Simulation summary

formula & symmetry & theory & result \\
\hline
SCl₄ & P1̄ & r²SCAN+D4 & lattice energy 89.7 kJ/mol \\
S2N2 & P21/c & r²SCAN+D4 & lattice energy 76.4 kJ/mol; lattice energy without the dispersion term 46.1 kJ/mol \\
CH3BF2 & P21/m & r²SCAN+D4 & lattice energy 32.5 kJ/mol \\
TaI₄Br & C2/c & r²SCAN+D4 & lattice energy 81.6 kJ/mol \\
SiH2Se & Cm & r²SCAN+D4 & lattice energy 67.0 kJ/mol \\
monoclinic SbI₃ & - & r²SCAN+D4 & lattice energy 87.0 kJ/mol \\
P4N3Cl11 & P1 & DFT (r2SCAN) & lattice energy 57.7 kJ/mol \\
SiH3Br & P21/c & r²SCAN+D4 & lattice energy 35.1 kJ/mol; lattice energy without the dispersion term 18.2 kJ/mol \\
SiCCl₃F₃ & C2/m & r²SCAN+rVV10 & lattice energy 51.4 kJ/mol \\
SeOF2 & Pca21 & r²SCAN+D4 & lattice energy 70.4 kJ/mol \\
SbCl5 & P63/mmc & optB86b-vdW & lattice energy 83.2 kJ/mol \\
Si₂H₆Te & P1̄ & r²SCAN+D4 & lattice energy 50.6 kJ/mol \\
AsF₅ & P6₃/mmc & rev-vdW-DF2 & lattice energy 32.6 kJ/mol \\
GaIBr₂ & C2/m & r²SCAN+D4 & lattice energy 87.8 kJ/mol \\
Pt₂C₂O₂Cl₃ & P1̄ & r²SCAN+D4 & lattice energy 181.3 kJ/mol \\
P5N5Br10 & P1 & r²SCAN+rVV10 & lattice energy 145.1 kJ/mol \\
Hg₃Al₂Cl₈ & P1̄ & r²SCAN+D4 & lattice energy 224.6 kJ/mol \\
GaGe2Br4Cl3 & P-1 & r²SCAN+D4 & lattice energy 201.0 kJ/mol \\
As₃S₆I & P1̄ & r²SCAN+D4 & lattice energy 122.3 kJ/mol \\
POCl₃ & Pnma & r²SCAN+D4 & lattice energy 55.0 kJ/mol \\
AlSb2Te2Br5 & P-1 & r²SCAN+D4 & lattice energy 220.3 kJ/mol \\
C₅H₂N₃Cl & P1 & r²SCAN+D4 & lattice energy 79.7 kJ/mol \\
GeH₃Br & Cmc2₁ & r²SCAN+D4 & lattice energy 41.3 kJ/mol; lattice energy without the dispersion term 24.0 kJ/mol \\
HgSiH₄ & P2₁/m & r²SCAN+D4 & lattice energy 54.2 kJ/mol \\